DFT results

ωB97M-V without VV10//ωB97X-D3(BJ) gives gaseous P(NMe2) (name: (dimethylamido)phosphorus) a net dipole moment of 3.01 D.

ωB97M-V without VV10//ωB97X-D3(BJ) gives gaseous CF3CH2OH (name: 2,2,2-trifluoroethanol) a net dipole moment of 1.76 D and a rotationally averaged electronic polarisability in the static limit of 5.15 Å3.

ωB97M-V without VV10//ωB97X-D3(BJ) gives gaseous Zn(NEt2) (name: (diethylamido)zinc) a net dipole moment of 0.03 D.

ωB97M-V without VV10//ωB97X-D3(BJ) predicts that gaseous nPrSH (name: 1-propanethiol) has a net dipole moment of 1.60 D.

PBE0-D3(BJ) predicts that gaseous Pt(PF3)3 has a magnitude of the dipole moment of 0.00 D, an orbital energy of the HOMO of -7.93 eV, a theoretical HOMO-LUMO energy gap of 5.10 eV, a zero-point correction of 82.2 kJ/mol, an entropy at 298 K and standard pressure of 563 J/(mol K) and a strongest infrared absorption peak, harmonic wavenumber of 866 cm-1.

ωB97M-V without VV10//ωB97X-D3(BJ) gives gaseous Ru(EtCp)Et(CO)2 (name: dicarbonyl(ethyl)(ethylcyclopentadienyl)ruthenium) a net dipole moment of 3.28 D.

scalar-relativistic r2SCAN gives a pair of neutral Ne and Ru atoms in vacuum (lowest electronic state found, positive if the Ru end is positive) a dipole moment at a separation of 1.8 Å of -3.01 D, a dipole moment at a separation of 2 Å of -2.31 D, a dipole moment at a separation of 2.2 Å of -1.75 D, a dipole moment at a separation of 2.4 Å of -1.29 D, a dipole moment at a separation of 2.6 Å of -0.93 D and a dipole moment at a separation of 2.8 Å of -0.65 D.

scalar-relativistic r2SCAN gives an isolated pair of neutral Sc and Ta atoms (lowest electronic state found, positive if the Ta end is positive) a dipole moment at a separation of 2.2 Å of -2.94 D.

ωB97M-V without VV10//ωB97X-D3(BJ) predicts that gaseous Rh(acac)(C2H4) (name: (acetylacetonato)(ethylene)rhodium) has a net dipole moment of 1.58 D.

PBE0-D3(BJ) predicts that gaseous B(NMe2)2(OH) has a magnitude of the dipole moment of 1.51 D, an orbital energy of the HOMO of -5.93 eV, a theoretical HOMO-LUMO energy gap of 5.66 eV, a zero-point correction of 487.8 kJ/mol, an entropy at 298 K and standard pressure of 413 J/(mol K) and a strongest infrared absorption peak, harmonic wavenumber of 1576 cm-1.

ωB97M-V without VV10//ωB97X-D3(BJ) predicts that gaseous SiCl4(PMe3) (name: tetrachloro(trimethylphosphine)silicon) has a net dipole moment of 7.28 D.

scalar-relativistic r2SCAN predicts that a pair of neutral C and S atoms in vacuum (lowest electronic state found, positive if the S end is positive) (remark: the basis may hold a barely bound electron too tightly) has a dipole moment at a separation of 0.15 Å of -3.06 D.

PBE0-D3(BJ) predicts that gaseous MoOF2 has a molecular dipole of 0.13 D, an E(HOMO) of -7.60 eV, a theoretical HOMO–LUMO energy gap of 4.30 eV, a vibrational zero-point energy of 17.5 kJ/mol and an entropy S°(T) at T = 298 K of 315 J/(mol K).

PBE0-D3(BJ) gives gaseous Nb(NtBu)H3 a magnitude of the dipole moment of 0.61 D, an orbital energy of the HOMO of -7.90 eV, a theoretical HOMO-LUMO energy gap of 6.01 eV, a zero-point correction of 383.0 kJ/mol, an entropy at 298 K and standard pressure of 382 J/(mol K) and a strongest infrared absorption peak, harmonic wavenumber of 1762 cm-1.

ωB97X-D3(BJ) predicts that gaseous Si(CH3)2(N(CH3)2)(OB(OSiH3)2) has a net dipole moment of 1.04 D.

PBE0-D3(BJ) gives gaseous SnF4(AsH3) a magnitude of the dipole moment of 5.88 D, an orbital energy of the HOMO of -9.47 eV, a theoretical HOMO-LUMO energy gap of 6.84 eV, a zero-point correction of 84.9 kJ/mol, an entropy at 298 K and standard pressure of 419 J/(mol K) and a strongest infrared absorption peak, harmonic wavenumber of 646 cm-1.

ωB97M-V without VV10//ωB97X-D3(BJ) gives gaseous BiMe2 (name: dimethylbismuth) a net dipole moment of 0.03 D.

scalar-relativistic r2SCAN predicts that a pair of neutral Be and Cd atoms in vacuum (lowest electronic state found, positive if the Cd end is positive) has a dipole moment at a separation of 0.9 Å of 0.10 D, a dipole moment at a separation of 1 Å of 0.29 D, a dipole moment at a separation of 1.1 Å of 0.45 D, a dipole moment at a separation of 1.2 Å of 0.58 D, a dipole moment at a separation of 1.3 Å of 0.70 D and a dipole moment at a separation of 1.4 Å of 0.79 D.

ωB97X-D3(BJ) gives gaseous TiH(N(CH3)2)2Cp a net dipole moment of 1.60 D.

ωB97X-D3(BJ) gives gaseous SiH2ClOCHO a net dipole moment of 0.79 D.

ωB97M-V without VV10//ωB97X-D3(BJ) predicts that gaseous GaMe2(SiMe3) (name: dimethyl(trimethylsilyl)gallium) has a net dipole moment of 0.40 D.

ωB97M-V without VV10//ωB97X-D3(BJ) predicts that gaseous SiHEt3 (name: triethylsilane) has a net dipole moment of 0.59 D.

ωB97M-V without VV10//ωB97X-D3(BJ) predicts that gaseous Zn(SiH3)2 (name: bis(silyl)zinc) has a net dipole moment of 0.00 D.

ωB97M-V without VV10//ωB97X-D3(BJ) gives gaseous AlClBr (name: bromochloroaluminium) a net dipole moment of 1.64 D.